Simulation summary

crystal; case; method; result
antipolar orthorhombic (Pbca) HfO2 with Gd on 12.5% of the cation sites and compensating vacancies on 3.12% of the O sites; clamped to the polar phase's (111) plane at +2% biaxial strain, in its own lowest orientation, one quasi-random Hf28Gd4O62 cell; r2SCAN+rVV10; "effective coordination number of gadolinium 6.7; mean bond length around Gd 2.327 Å; effective coordination number of hafnium 6.5; mean bond length around Hf 2.135 Å; effective coordination number of oxygen 3.3; mean bond length around O 2.148 Å"
antipolar o-Hf₀.₅Zr₀.₅O₂ (Pbca) with 12.5% Gd cation substitution compensated by 3.12% vacancies on the O sublattice; clamped to the polar phase's (001) plane at 0% biaxial strain, in its own lowest orientation, one quasi-random Hf14Zr14Gd4O62 cell; r2SCAN+rVV10; "effective coordination number of gadolinium 6.7; mean bond length around Gd 2.318 Å; effective coordination number of hafnium 6.6; mean bond length around Hf 2.127 Å; effective coordination number of zirconium 6.6; mean bond length around Zr 2.145 Å"